First-principles data

[PBEsol] AuCu2GaS4 (P1): calculated electronic band gap = 0.00 eV
[PET-MAD-S 1.6 (machine-learned potential)] GeSi5 (P3m1): atomic volume = 20.6 A^3/atom
[r2SCANh] Rb4ZnCdSiSn (Cm): calculated lowest direct band-gap energy E_dir = 1.035 eV
[vdW-DF2] Co2Ni (Pnma) (remark: doubtful: it includes the strain energy of another functional's geometry): formation enthalpy = 0.06 eV per atom
[SCAN0] CO2 (Pbcn), P = 1.5 GPa: calculated electronic band gap = 9.49 eV
[HSE06] TaNbInC (P-3m1): calculated electronic band gap = 0.00 eV
[r2SCAN] NaLiAuF6 (P-31c), lattice fixed to that of NaLiCuF6 (remark: doubtful: the average over energy may be far from the value at the Fermi level itself, and can even change the other way): near-Fermi-level density of states (DOS, window half-width ≈ 0.4 eV) = 0.609 states/eV per atom
[PET-OMat-S (machine-learned potential)] SrPbSe2 (P4/mmm): Debye temperature Θ_D from the average sound velocity = 213.7 K
[PBEsol] V2SiP2S2 (P-6m2): near-Fermi-level density of states (DOS, window half-width ≈ 0.2 eV) = 0.458 states/eV per atom
[AM05] CdZnTe2 (Amm2): atomic volume = 27.2 A^3/atom
[TASK] Cr3Ge (Fm-3m), +0.5% biaxial strain in the (111) plane: calculated electronic band gap = 0.00 eV; vs experiment: unstrained Cr3Ge (A15, Pm-3n): band gap 0 eV (a metal, no gap)
[vdW-DF2] Sc4Mn2Fe2Si3Ge (Pm): near-Fermi-level density of states (DOS, window half-width ≈ 0.4 eV) = 0.943 states/eV per atom, degree of spin polarisation around E_F = -12.84 %, largest local spin magnetic moment μ_spin = 2.164 Bohr magnetons
[HSE06] InScGe2O7 (C2/m), C2 chemical order, 67% hetero-pairs: total energy minus that of the C2 configuration in which 100% of pairs are unlike = -1.169 meV per atom
[PBEsol] V2NiRu7Si6 (Fmm2), -1.5% biaxial strain in the (001) plane: calculated electronic band gap = 0.00 eV
[HSE06] ZnSe (P4_2/mnm), (100) plane strained biaxially by +1.5%: calculated lowest direct band-gap energy E_dir = 2.342 eV, directionally averaged hole effective mass (harmonic mean) = 0.470 m0, E_strain = 2.878 meV per atom, direction-averaged in-plane stress σ_ip (positive for tension) = 1.286 GPa; vs experiment: unstrained ZnSe (cubic, F-43m): band gap 2.67 eV (300 K); unstrained ZnSe (zincblende, F-43m): hole mass 0.6 m_e (300 K)
[LAK] LiHTe (Pmc2_1), (100) plane strained biaxially by +2.25%: calculated electronic band gap = 2.38 eV